Simulation summary

According to r2SCAN shifted to the HSE06 gap, Cd2(CN2)F2 in C2/m has a refractive index at long wavelengths of 1.79, an electronic permittivity of 3.19, a refractive index at 589 nm of 1.82, a birefringence at long wavelengths of 0.385, a birefringence at 589 nm of 0.426 and a Abbe number of 32.
According to r2SCAN+SOC, LaCoH6 in R-3m has a valence spin splitting of 0.00 meV, a valence spin splitting coefficient α of 0.00 eV Å, a conduction spin splitting of 0.00 meV and a conduction spin splitting coefficient α of 0.00 eV Å.
According to r²SCAN, V2Mn21C6 in P1 has an electrons per atom (filled shells, V 3d) of 3.9, a band centre from the Fermi level (filled shells, V 3d) of -1.98 eV, an electrons per atom (filled shells, Mn 3d) of 5.7, a band centre from the Fermi level (filled shells, Mn 3d) of -2.76 eV, an electrons per atom (filled shells, C 2p) of 3.6 and a band centre from the Fermi level (filled shells, C 2p) of -5.17 eV.
At the HSE level, antiperovskite Ca3SnO in Pm-3m shows a calculated least direct gap of 0.37 eV, a calculated band gap with spin-orbit coupling of 0.23 eV and a calculated least direct gap with spin-orbit coupling of 0.23 eV.
According to r²SCAN, Hf4Rh5In in P4/mmm has a states at Fermi level with spin-orbit coupling of 0.64 per eV per atom.
At the r²SCAN level, V6Rh5Ir in C2/m shows a log moment slope with log volume of 5.70 and a hydrostatic bulk modulus of 238 GPa.
At the r2SCAN+rVV10 level, TlCuTcBr6 in P312 shows a hole mass (in the ab plane) of 3.0 m_e and a hole mass (along c) of 2.1 m_e.
According to r2SCAN+rVV10, C13H9IN2O2 in P-1 has a calculated band gap of 2.01 eV.
According to r2SCAN+U+rVV10, CrF3·9H2O in R3 has a site moments (Cr) of 2.43 μB.
According to r²SCAN, Mg10Zn3In3 in P-62m has a unscreened plasma energy of free electrons of 4.86 eV, a least unscreened plasma energy over polarisations of 4.79 eV, a lowest plasmon of 11.50 eV, a plasmonic quality −ε1/ε2 at 633 nm of 1.6, a sunlight absorbed by an opaque piece of 16 % and a daylight through a 10 nm film of 17 %.
According to r²SCAN, Ni5Pd2Pt5 in C2/m has a net magnetic moment of 0.59 μB/atom.
According to r²SCAN, NiZn8Ga2 in C2/m has a resistivity times mean free path along worst axis of 21.1 ×10⁻¹⁶ Ω m².
At the r2SCAN+rVV10 level, KAgBr4 in C2/c shows a formation energy of -0.79 eV/atom.
According to r²SCAN, Cs3PdH5 in P4/mbm has an elastic constant (C11) of 20.3 GPa, an elastic constant (C12) of 9.5 GPa, an elastic constant (C13) of 9.1 GPa, an elastic constant (C33) of 28.5 GPa, an elastic constant (C44) of 3.3 GPa and an elastic constant (C66) of 10.8 GPa.
According to r²SCAN, TbNi9In2 in P4/mbm has a mean Bader charge (Tb) of 1.62 e, a mean Bader charge (Ni) of -0.27 e and a mean Bader charge (In) of 0.40 e.
At the r²SCAN level, Tl3AuO6 in P-1 shows a mean Bader basin volume (Tl) of 15.7 Å³, a mean Bader basin volume (Au) of 17.2 Å³ and a mean Bader basin volume (O) of 12.1 Å³.